lithium hexafluorozirconate (Li<sub>2</sub>ZrF<sub>6</sub>) in C2/c, temperature: 300 by PBEsol => lattice thermal conductivity along the most conductive direction at 300 K from the Boltzmann transport equation with PBEsol 2.28 W/m·K, average κ<sub>L</sub> at 300 K without isotope scattering (PBEsol, phonon BTE) 1.91 W/m·K, four-phonon scattering fraction for heat-carrying phonons at 300 K (BTE, PBEsol) 14 %, thermal-conductivity-weighted median phonon mean free path Λ<sub>50</sub> at 300 K (Boltzmann transport, PBEsol) 5.1 nm
rhombohedral lanthanum aluminate, temperature: 300 by PBEsol => lattice thermal conductivity along the most conductive direction at 300 K from the Boltzmann transport equation with PBEsol 8.99 W/m·K, lattice thermal conductivity along the least conductive direction at 300 K (BTE, PBEsol) 7.09 W/m·K, lattice thermal conductivity anisotropy κ<sub>max</sub>/κ<sub>min</sub> at 300 K (PBEsol, BTE) 1.27, average κ<sub>L</sub> at 300 K without isotope scattering (PBEsol, phonon BTE) 7.73 W/m·K, mean relative phonon linewidth at 300 K (BTE, PBEsol) 2.3 %, coherence fraction κ<sub>C</sub>/κ<sub>L</sub> at 300 K (PBEsol, BTE) 9 %
SrZrV2O8 in I-4, temperature: 300 by PBEsol => lattice thermal conductivity along the most conductive direction at 300 K from the Boltzmann transport equation with PBEsol 2.70 W/m·K, lattice thermal conductivity along the least conductive direction at 300 K (BTE, PBEsol) 1.97 W/m·K, lattice thermal conductivity anisotropy κ<sub>max</sub>/κ<sub>min</sub> at 300 K (PBEsol, BTE) 1.37, average κ<sub>L</sub> at 300 K without isotope scattering (PBEsol, phonon BTE) 2.46 W/m·K, mean frequency-normalised phonon line width from PBEsol at 300 K 4.0 %, thermal-conductivity-weighted median phonon mean free path Λ<sub>50</sub> at 300 K (Boltzmann transport, PBEsol) 9.6 nm
Zn2AlTaN4 in I-4, temperature: 300, grain: 20 by PBEsol => lattice thermal conductivity along the most conductive direction at 300 K from the Boltzmann transport equation with PBEsol 46.87 W/m·K, lattice thermal conductivity along the least conductive direction at 300 K (BTE, PBEsol) 43.41 W/m·K, lattice thermal conductivity anisotropy κ<sub>max</sub>/κ<sub>min</sub> at 300 K (PBEsol, BTE) 1.08, average κ<sub>L</sub> at 300 K without isotope scattering (PBEsol, phonon BTE) 46.29 W/m·K, mean relative phonon linewidth at 300 K (BTE, PBEsol) 1.0 %, thermal-conductivity-weighted median phonon mean free path Λ<sub>50</sub> at 300 K (Boltzmann transport, PBEsol) 240.6 nm
NaAlSi<sub>2</sub>S<sub>6</sub> in Cc, temperature: 300 by PBEsol => lattice thermal conductivity along the most conductive direction at 300 K from the Boltzmann transport equation with PBEsol 1.24 W/m·K, average κ<sub>L</sub> at 300 K without isotope scattering (PBEsol, phonon BTE) 0.87 W/m·K, four-phonon scattering fraction for heat-carrying phonons at 300 K (BTE, PBEsol) 28 %, thermal-conductivity-weighted median phonon mean free path Λ<sub>50</sub> at 300 K (Boltzmann transport, PBEsol) 4.5 nm
PdAu2O4 in Cmmm, temperature: 300 by PBEsol => lattice thermal conductivity along the most conductive direction at 300 K from the Boltzmann transport equation with PBEsol 96.95 W/m·K, PBEsol lattice thermal conductivity along the least conductive direction at 300 K 10.01 W/m·K, lattice thermal conductivity anisotropy ratio (max/min) at 300 K in PBEsol 9.7, average κ<sub>L</sub> at 300 K without isotope scattering (PBEsol, phonon BTE) 44.77 W/m·K, mean relative phonon linewidth at 300 K (BTE, PBEsol) 0.7 %, coherence fraction κ<sub>C</sub>/κ<sub>L</sub> at 300 K (PBEsol, BTE) 0.0 %
BYF (BaY<sub>2</sub>F<sub>8</sub>) in C2/m, temperature: 300 by PBEsol => lattice thermal conductivity along the most conductive direction at 300 K from the Boltzmann transport equation with PBEsol 2.80 W/m·K, PBEsol lattice thermal conductivity along the least conductive direction at 300 K 2.06 W/m·K, lattice thermal conductivity anisotropy ratio (max/min) at 300 K in PBEsol 1.4, average κ<sub>L</sub> at 300 K without isotope scattering (PBEsol, phonon BTE) 2.34 W/m·K, mean relative phonon linewidth at 300 K (BTE, PBEsol) 4.1 %, thermal-conductivity-weighted median phonon mean free path Λ<sub>50</sub> at 300 K (Boltzmann transport, PBEsol) 5.7 nm
Zn2TaN3 in Cmc21, temperature: 300, grain: 20 by PBEsol => lattice thermal conductivity along the most conductive direction at 300 K from the Boltzmann transport equation with PBEsol 23.57 W/m·K, lattice thermal conductivity along the least conductive direction at 300 K (BTE, PBEsol) 20.73 W/m·K, lattice thermal conductivity anisotropy κ<sub>max</sub>/κ<sub>min</sub> at 300 K (PBEsol, BTE) 1.14, average κ<sub>L</sub> at 300 K without isotope scattering (PBEsol, phonon BTE) 22.87 W/m·K, mean relative phonon linewidth at 300 K (BTE, PBEsol) 0.8 %, thermal-conductivity-weighted median phonon mean free path Λ<sub>50</sub> at 300 K (Boltzmann transport, PBEsol) 117.5 nm
bismuth tantalate (BiTaO<sub>4</sub>) in P2/c, temperature: 300 by PBEsol => lattice thermal conductivity along the most conductive direction at 300 K from the Boltzmann transport equation with PBEsol 3.16 W/m·K, lattice thermal conductivity along the least conductive direction at 300 K (BTE, PBEsol) 1.89 W/m·K, lattice thermal conductivity anisotropy κ<sub>max</sub>/κ<sub>min</sub> at 300 K (PBEsol, BTE) 1.67, average κ<sub>L</sub> at 300 K without isotope scattering (PBEsol, phonon BTE) 2.52 W/m·K, mean frequency-normalised phonon line width from PBEsol at 300 K 3.9 %, thermal-conductivity-weighted median phonon mean free path Λ<sub>50</sub> at 300 K (Boltzmann transport, PBEsol) 5.8 nm